According to HSE06+D3, F [R-3m] (at 1.5 GPa) (remark: without LO-TO splitting) has a highest optical phonon frequency at Γ of 1105 cm^-1.

At the PBEsol level, CdO$_{6}$Sn$_{2}$Sr [R3, rhombohedral] (remark: without LO-TO splitting) shows a highest optical phonon frequency at Γ of 712 cm^-1.

At the r2SCAN level, B20 AlPt [P2$_{1}$3, cubic] (under uniaxial strain of +1.2% in the [111] direction) (remark: without LO-TO splitting) shows a highest optical phonon frequency at Γ of 340 cm^-1.

At the CHGNet 0.3.0 (machine-learned potential) level, Al$_{3}$In$_{3}$NP$_{5}$ [P3m1, trigonal] (under uniaxial strain of +1% in the [1-100] direction) (remark: without LO-TO splitting) shows a highest optical phonon frequency at Γ of 342 cm^-1.

According to PBEsol, In4NAs3 [P3m1] (at 6 GPa) (remark: without LO-TO splitting) has a highest optical phonon frequency at Γ of 519 cm^-1.

According to PET-OMAD-S (machine-learned potential), BaCuSi2 [R-3m] (remark: without LO-TO splitting) has a highest optical phonon frequency at Γ of 280 cm^-1.

According to r2SCAN, Pd3Zn [Pm-3m] (remark: without LO-TO splitting) has a highest optical phonon frequency at Γ of 221 cm^-1.

According to LDA, RbLiO [F-43m] (remark: without LO-TO splitting) has a highest optical phonon frequency at Γ of 286 cm^-1.

According to PBEsol, BaO$_{6}$WZr [P312, trigonal] (remark: without LO-TO splitting) has a highest optical phonon frequency at Γ of 774 cm^-1.

According to LDA, dimercury difluoride [I4/mmm, tetragonal] (at 2 GPa) (remark: doubtful: it relaxed to a cell whose proportions differ from the given one's by over 8%; without LO-TO splitting) has a highest optical phonon frequency at Γ of 332 cm^-1.

According to HSE06, AgCuNb [P6$_{3}$/mmc, hexagonal] (remark: without LO-TO splitting) has a highest optical phonon frequency at Γ of 231 cm^-1.

According to PET-OMat-S (machine-learned potential), YSc2AlN4 [R-3m] (at 3 GPa) (remark: without LO-TO splitting) has a highest optical phonon frequency at Γ of 657 cm^-1.